Calculated properties

Task: estimate the HISS result for orthorhombic Hg₂MgSSe₂ (Cmc2₁, #36).
Answer: effective mass of electrons 0.14 m_e

Task: estimate the r²SCAN result for tetragonal ordered Mg₀.₂₅Zn₀.₇₅ZrBi (I4mm, #107).
Answer: formation energy -0.35 eV/atom

Task: estimate the rVV10 result for rhombohedral Sn₃TeSe₈ (R-3m, #166) (shear strain of +1.5% between the [11-20] and [0001] directions).
Answer: frequency of the lowest Γ-point optical mode (negative values denote imaginary frequencies) 45.81 cm-1

Task: estimate the PBEsol result for K2AuCuS2 (C2/m).
Answer: mean atomic volume 28.6 Å³ per atom